DFT results

## Si(100)-(2×1) surface with every surface dimer terminated by one Cl per atom, etch step (*Ge)2(*GeCl)SiCl + HCl(g) → (*Ge)2SiCl2 + *GeHCl (HCl breaking the Si-Ge dimer bond; Ge in place of three of the site's Si neighbours), 1.18 nm^2 surface supercell
transition-state theory on r2SCAN+rVV10 results
remark: this method missed its lab check on barriers
log10 r (r in s⁻¹ per free site) from the gas phase at 1 Torr, 25 °C: -23.0
log10 r (r in s⁻¹ per free site) from the gas phase at 1 Torr, 250 °C: -12.0
log10 r (r in s⁻¹ per free site) from the gas phase at 1 Torr, 600 °C: -6.1
log10 of the unimolecular rate constant in s⁻¹ at 25 °C, adsorbed state to transition state: -16.6
log10 of the unimolecular rate constant in s⁻¹ at 250 °C, adsorbed state to transition state: -4.7